First-principles data

RPBE gives Ru self-diffusion along the coincidence interface of Ru(0001) with N-terminated WC-type TaN(0001) (matched at 16:13 surface cells, rotated by 13.9°, TaN strained by 2.2% and 2.2%) (remark: the same calculation in r2SCAN missed its lab check; an idealized interface) a Q ∥ [2-1-10] (incl. any defect formation) of 2.20 eV, a Q ∥ [01-10] (incl. any defect formation) of 2.20 eV and an activation energy in the easiest direction minus the bulk value of -2.71 eV.
r2SCAN+rVV10 predicts that the reaction P=O + HF → P(F)-OH of one molecule with one P=O bond in B/P co-doped amorphous silica (3 B and 2 P per 14 Si, Si28B6P4O75 supercell) (at one 1.45 Å bond picked as typical, with the attacked P bonded to O at 1.45, O at 1.57, O at 1.57 and O at 1.58 Å, and the double bond's O to P at 1.45 Å, the 2nd of 2 such) (remark: barely checked against measurements; the glass is a bond-switching model; probably about 0.2 eV too low, to judge by coupled cluster on molecules) has an E(TS) − E(free molecule) − E(empty glass) of 0.31 eV and an activation energy E_a from the lowest-energy pre-reaction state at the bond of 1.21 eV.
RPBE on rescaled PBEsol geometries gives the [001] step on the (110) surface of Ta (Im-3m) (unreconstructed, one layer high, from the vicinal (750) surface with terraces 13.9 Å wide) (remark: the same calculation in r2SCAN+rVV10 missed its lab check) a step energy per repeat unit along the edge of 378 meV and a step formation energy β per unit length of 113.3 meV/Å.
PBE0-D3(BJ)//ωB97X-D3(BJ) predicts that gaseous Mn(MeCp) (name: (methylcyclopentadienyl)manganese) (remark: not checked against measurements) has a vertical EA of 0.31 eV, an adiabatic electron affinity (EA_a) of 0.52 eV and a vertical detachment energy of the anion of 1.02 eV.
B2GP-PLYP-D3(BJ)//ωB97X-D3(BJ) predicts that the gas-phase dissociative ionization e⁻ + Si(OH)2(OMe) → Si(OH)(OMe) + OH⁺ + 2 e⁻ (remark: not checked against measurements) has a thermodynamic energy threshold E_thr at 0 K of 16.33 eV.
rev-vdW-DF2 predicts that SiCl3N(C(CH3)(NCH3))(CH3) on Si-terminated NiSi2(111) (remark: this method missed its lab check; a lower, chelated state may have been missed) has an E_ads (negative if bound) of -0.58 eV and a ΔE_f (references: CH4(g), NH3(g), SiH4(g), HCl(g), H2(g)) of 0.88 eV.
RPBE on rescaled rev-vdW-DF2 geometries predicts that migration of the O atom deeper into CoSi2 at its Si-terminated (111) surface (2.0 O atoms/nm², from its most stable site on the surface to that up to 2.58 Å deep) (remark: not checked against measurements; the thin clean slab is slightly more stable with its upper planes slid) has an overall electronic energy barrier (w/o ZPVE) of 2.21 eV.
r2SCAN ΔSCF on r2SCAN+rVV10 geometries predicts that a surface Y atom (bonded to 6 O, and to Cl of the adsorbate; 1.6 Å below the adsorbate-free surface's top heavy atom) beside the adsorbed product of the step O-H* + HfCl4 → O-HfCl3* + HCl on hydroxylated (111) surface of bixbyite-type Y2O3 with a bridging OH coverage of 3.1 nm⁻² (coverage 0.52 per nm²) (remark: its lab check passed, but had no case like this; the product may have lower forms; less sure for a transition metal in a compound) has an E_B(Y 3d5/2) − E_B(substrate Y 3d5/2) of 0.24 eV, a ΔBE_initial(Y 3d5/2) vs. substrate peak of 0.30 eV and an Y 3d5/2 final-state shift vs. the substrate line of -0.06 eV.
PBEsol + Boltzmann transport gives fcc Ir(332) with a flat, clean surface (primitive surface cell) (remark: the same calculation in r2SCAN missed its lab check) a diffuse scattering fraction 1 - p (0 for specular scattering) of 0.789, a dρ/d(1/t) per surface in the thick-film limit, averaged over transport directions of 4.83 μΩ cm nm, a resistivity size-effect coefficient per surface, Δρ × t, thick-film limit, transport along [1-10] of 3.65 μΩ cm nm, a resistivity size-effect coefficient per surface, Δρ × t, thick-film limit, transport along [11-3] of 6.02 μΩ cm nm, a surface diffuseness 1 − p of the unrelaxed structure (0 = fully specular) of 0.764 and a resistivity size-effect coefficient per surface, Δρ × t, thick-film limit, diffuse limit (p = 0) of 6.12 μΩ cm nm.
GGA-PBEsol gives a (110) rs-SrO/rs-BaO SL (3 and 1 cation planes in turn, stress-free) (remark: not checked against measurements) an energy relative to 0.75 rock-salt SrO + 0.25 rock-salt BaO of 45.8 meV per formula unit.
r2SCAN+rVV10 predicts that the removal of one surface atom as GeCl(g) on Si0.5Ge0.5(100)-(2×1), with one Cl on each dimer atom (1.23 nm² cell) (remark: not checked against measurements; an upper bound; one random arrangement of the alloy) has an energy cost of removal at the easiest site found, with any ligands abstracted from the surface of 5.09 eV.
PBE0-D3(BJ)//ωB97X-D3(BJ) gives the gas-phase dissociation BF2(OH2) → BF2 + H2O (remark: not checked against measurements) a 0 K bond dissociation energy of 0.26 eV.
GGA-PBEsol predicts that Si substituting for Ti at the coincidence interface of C54 TiSi2(001) with bcc Ta(110) (one antisite atom per 1.18 nm², matched at 6:15 surface cells, rotated by 10.7°, Ta strained by 1.6% and 0.2%, with a the shortest axis and c the longest) (remark: the same calculation in r2SCAN missed its lab check; an idealized interface, with no sites tried inside the Ta; the conductor would break within itself first) has a Rice–Wang ΔW_sep per antisite atom, antisite on the TiSi2 fracture surface (negative = embrittling) of -0.11 eV.
PBE0-D3(BJ)//ωB97X-D3(BJ) predicts that gaseous CoCp(C2H4)⁺ (quartet, cation of: (cyclopentadienyl)(ethylene)cobalt) (remark: the doublet is spin-contaminated, so the true gap may differ much) has an electronic energy of the doublet relative to the quartet of 0.43 eV.
rev-vdW-DF2 on r2SCAN+rVV10 geometries gives the reaction Si-CH3 + HF → Si-F + CH4 of one molecule with one Si-CH3 bond in non-crystalline SiC hydrogenated to 42 at.% H (cell formula Si40C44H60) (at one 1.88 Å bond picked for a low transition state, with the attacked Si bonded to 2 C and 2 Si, and the leaving C to 3 H and 1 Si at angles of 108°, 109° and 114° to the bond) (remark: not checked against measurements; the glass is a bond-switching model) an encounter complex energy relative to the infinitely separated molecule and glass of -0.10 eV.
r2SCAN meta-GGA predicts that a self-supporting film (orientation (110), thickness 0.67 nm) of W (Im-3m) (3 atomic layers, with 7 O atoms/nm² adsorbed in an ordered layer on the top face) has a relaxed d_1,2 (top layer = 1) of 2.211 Å and a relaxed d_2,3 (top layer = 1) of 2.179 Å.